ordered GaTe0.25S0.25Se0.5, two-dimensional (2D) nanosheet / DFT-PBEsol / mean NN distance 2.437 angstrom / thickness t measured between outermost atomic centres 4.993 angstrom / cell parameter a 3.785 angstrom / unit cell dimension b 6.528 angstrom / mean distance d_avg of the 4 nearest atoms from the Ga site 2.468 angstrom
Ni2CoMn (space group #47), -2.4% biaxial strain in (001), no Poisson relaxation / DFT-PBEsol (remark: not the ground state) / mean NN distance 2.410 angstrom / distance from Ni to its farthest first-shell neighbor 2.511 angstrom
IrWO5 (space group Amm2), +1.6% biaxial strain in the (001) plane, other dimensions held / DFT-PBE / mean NN distance 1.927 angstrom / shortest W–neighbor distance in the first coordination shell 1.806 angstrom / distance from W to its farthest first-shell neighbor 2.046 angstrom
Co4Hf4Si7 (space group I4/mmm), -3% biaxial strain in the (001) plane, other dimensions held / DFT-PBE / mean NN distance 2.411 angstrom / shortest Si–neighbor distance in the first coordination shell 2.300 angstrom / distance from Si to its farthest first-shell neighbor 2.740 angstrom